Simulation summary

Compound, Space group, Method, Result
SrCaMgAg, "F-43m, cubic", r²SCAN, unscreened free-electron (Drude) plasma energy 5.08 eV; energy of the lowest plasmon mode 9.48 eV; −ε_1/ε_2 at 633 nm 0.44; percentage of solar radiation absorbed by an opaque slab 32 %; light transmittance τ_v of a 10 nm layer 47 %; mean imaginary dielectric constant ε₂ due to interband transitions at wavelengths of 800 to 2500 nm 8.0
La4Mg3Ni2, P2/m, r²SCAN, unscreened free-electron (Drude) plasma energy 2.76 eV; smallest eigenvalue of the unscreened plasma frequency tensor 2.61 eV; energy of the lowest plasmon mode 11.25 eV; −ε_1/ε_2 at 633 nm 0.28; percentage of solar radiation absorbed by an opaque slab 39 %; light transmittance τ_v of a 10 nm layer 27 %
Y4AuSeS2, "P2/m, monoclinic", r²SCAN, unscreened free-electron (Drude) plasma energy 3.24 eV; smallest eigenvalue of the unscreened plasma frequency tensor 2.77 eV; energy of the lowest plasmon mode 12.77 eV; −ε_1/ε_2 at 633 nm 0.17; percentage of solar radiation absorbed by an opaque slab 50 %; light transmittance τ_v of a 10 nm layer 46 %
Ca7SnGe2N2, "Cmmm, orthorhombic", r²SCAN, unscreened free-electron (Drude) plasma energy 1.98 eV; smallest eigenvalue of the unscreened plasma frequency tensor 0.53 eV; energy of the lowest plasmon mode 7.71 eV; percentage of solar radiation absorbed by an opaque slab 64 %; light transmittance τ_v of a 10 nm layer 41 %; width of the hyperbolic region 0.30 eV
Ba3Pd3Zn2, Cmcm, r²SCAN, unscreened free-electron (Drude) plasma energy 2.42 eV; smallest eigenvalue of the unscreened plasma frequency tensor 1.98 eV; energy of the lowest plasmon mode 6.49 eV; −ε_1/ε_2 at 633 nm 0.23; percentage of solar radiation absorbed by an opaque slab 46 %; light transmittance τ_v of a 10 nm layer 35 %
NbRu3P2, "Pmc2_1, orthorhombic", r²SCAN, unscreened free-electron (Drude) plasma energy 2.04 eV; smallest eigenvalue of the unscreened plasma frequency tensor 1.40 eV; percentage of solar radiation absorbed by an opaque slab 44 %; light transmittance τ_v of a 10 nm layer 14 %; width of the hyperbolic region 0.00 eV; mean imaginary dielectric constant ε₂ due to interband transitions at wavelengths of 800 to 2500 nm 31
Ca3PdAl3Si2, "P-62m, hexagonal", r²SCAN, unscreened free-electron (Drude) plasma energy 3.36 eV; smallest eigenvalue of the unscreened plasma frequency tensor 2.83 eV; energy of the lowest plasmon mode 13.85 eV; percentage of solar radiation absorbed by an opaque slab 48 %; light transmittance τ_v of a 10 nm layer 21 %; width of the hyperbolic region 0.00 eV
BaCu3In3, "Pmmn, orthorhombic", r²SCAN, unscreened free-electron (Drude) plasma energy 4.15 eV; smallest eigenvalue of the unscreened plasma frequency tensor 3.20 eV; energy of the lowest plasmon mode 11.11 eV; −ε_1/ε_2 at 633 nm 0.69; percentage of solar radiation absorbed by an opaque slab 33 %; light transmittance τ_v of a 10 nm layer 29 %
Y3RhPd2Sn3, "P-62m, hexagonal", r²SCAN, unscreened free-electron (Drude) plasma energy 3.22 eV; smallest eigenvalue of the unscreened plasma frequency tensor 2.17 eV; energy of the lowest plasmon mode 14.41 eV; percentage of solar radiation absorbed by an opaque slab 50 %; light transmittance τ_v of a 10 nm layer 26 %; width of the hyperbolic region 0.14 eV
La5AgSn2, "I4/mmm, tetragonal", r²SCAN, unscreened free-electron (Drude) plasma energy 3.27 eV; smallest eigenvalue of the unscreened plasma frequency tensor 2.74 eV; energy of the lowest plasmon mode 10.94 eV; −ε_1/ε_2 at 633 nm 0.33; percentage of solar radiation absorbed by an opaque slab 38 %; light transmittance τ_v of a 10 nm layer 28 %
ZrAgZn2, "Cmcm, orthorhombic", r²SCAN, unscreened free-electron (Drude) plasma energy 3.85 eV; smallest eigenvalue of the unscreened plasma frequency tensor 3.54 eV; energy of the lowest plasmon mode 13.50 eV; −ε_1/ε_2 at 633 nm 0.07; percentage of solar radiation absorbed by an opaque slab 42 %; light transmittance τ_v of a 10 nm layer 24 %
PdAuZnGa, "F-43m, cubic", r²SCAN, unscreened free-electron (Drude) plasma energy 8.44 eV; energy of the lowest plasmon mode 12.08 eV; −ε_1/ε_2 at 633 nm 2.2; percentage of solar radiation absorbed by an opaque slab 25 %; light transmittance τ_v of a 10 nm layer 51 %; mean imaginary dielectric constant ε₂ due to interband transitions at wavelengths of 800 to 2500 nm 6.5
La6AgIn5, "Cmmm, orthorhombic", r²SCAN, unscreened free-electron (Drude) plasma energy 2.22 eV; energy of the lowest plasmon mode 11.34 eV; −ε_1/ε_2 at 633 nm 0.08; percentage of solar radiation absorbed by an opaque slab 41 %; light transmittance τ_v of a 10 nm layer 23 %; width of the hyperbolic region 0.00 eV
NiGa2, "I4/mmm, tetragonal", r²SCAN, unscreened free-electron (Drude) plasma energy 6.71 eV; smallest eigenvalue of the unscreened plasma frequency tensor 5.77 eV; energy of the lowest plasmon mode 14.82 eV; percentage of solar radiation absorbed by an opaque slab 37 %; light transmittance τ_v of a 10 nm layer 26 %; width of the hyperbolic region 0.00 eV
BaMg2Ga2, "I4/mmm, tetragonal", r²SCAN, unscreened free-electron (Drude) plasma energy 4.67 eV; smallest eigenvalue of the unscreened plasma frequency tensor 4.16 eV; energy of the lowest plasmon mode 10.82 eV; −ε_1/ε_2 at 633 nm 0.28; percentage of solar radiation absorbed by an opaque slab 43 %; light transmittance τ_v of a 10 nm layer 29 %
Ca6ZnIn, "I4/mmm, tetragonal", r²SCAN, unscreened free-electron (Drude) plasma energy 3.37 eV; smallest eigenvalue of the unscreened plasma frequency tensor 2.89 eV; energy of the lowest plasmon mode 9.57 eV; −ε_1/ε_2 at 633 nm 2.0; percentage of solar radiation absorbed by an opaque slab 28 %; light transmittance τ_v of a 10 nm layer 61 %
Ni2ZrGa, "P6_3/mmc, hexagonal", r²SCAN, unscreened free-electron (Drude) plasma energy 4.48 eV; smallest eigenvalue of the unscreened plasma frequency tensor 3.65 eV; energy of the lowest plasmon mode 14.96 eV; percentage of solar radiation absorbed by an opaque slab 48 %; light transmittance τ_v of a 10 nm layer 27 %; width of the hyperbolic region 0.00 eV
lutecium, "R-3m, rhombohedral", r²SCAN, unscreened free-electron (Drude) plasma energy 3.01 eV; smallest eigenvalue of the unscreened plasma frequency tensor 1.91 eV; energy of the lowest plasmon mode 13.46 eV; −ε_1/ε_2 at 633 nm 0.04; percentage of solar radiation absorbed by an opaque slab 46 %; light transmittance τ_v of a 10 nm layer 27 %
Cu2TiIn, "P6_3/mmc, hexagonal", r²SCAN, unscreened free-electron (Drude) plasma energy 3.03 eV; smallest eigenvalue of the unscreened plasma frequency tensor 2.77 eV; energy of the lowest plasmon mode 13.05 eV; percentage of solar radiation absorbed by an opaque slab 48 %; light transmittance τ_v of a 10 nm layer 23 %; width of the hyperbolic region 0.00 eV
YSn2Bi, "P4/mmm, tetragonal", r²SCAN+rVV10, unscreened free-electron (Drude) plasma energy 6.75 eV; smallest eigenvalue of the unscreened plasma frequency tensor 6.08 eV; energy of the lowest plasmon mode 13.21 eV; −ε_1/ε_2 at 633 nm 0.59; percentage of solar radiation absorbed by an opaque slab 24 %; light transmittance τ_v of a 10 nm layer 16 %
SrZrTaIr2, "I-4m2, tetragonal", r²SCAN, unscreened free-electron (Drude) plasma energy 3.13 eV; energy of the lowest plasmon mode 13.57 eV; percentage of solar radiation absorbed by an opaque slab 52 %; light transmittance τ_v of a 10 nm layer 36 %; width of the hyperbolic region 0.00 eV; mean imaginary dielectric constant ε₂ due to interband transitions at wavelengths of 800 to 2500 nm 27
HfTiCoNi, F-43m, r²SCAN, unscreened free-electron (Drude) plasma energy 4.34 eV; energy of the lowest plasmon mode 14.75 eV; percentage of solar radiation absorbed by an opaque slab 45 %; light transmittance τ_v of a 10 nm layer 30 %; mean imaginary dielectric constant ε₂ due to interband transitions at wavelengths of 800 to 2500 nm 35
Mg2NbIr5B2, "P4/mbm, tetragonal", r²SCAN, unscreened free-electron (Drude) plasma energy 3.58 eV; smallest eigenvalue of the unscreened plasma frequency tensor 3.06 eV; energy of the lowest plasmon mode 9.35 eV; percentage of solar radiation absorbed by an opaque slab 48 %; light transmittance τ_v of a 10 nm layer 23 %; width of the hyperbolic region 0.00 eV
Rb2TlTeSe, P21/m, r²SCAN+rVV10, unscreened free-electron (Drude) plasma energy 2.55 eV; smallest eigenvalue of the unscreened plasma frequency tensor 0.09 eV; energy of the lowest plasmon mode 1.75 eV; interband threshold energy E_ib 1.94 eV; transparency window width above the plasmon energy 0.18 eV; percentage of solar radiation absorbed by an opaque slab 71 %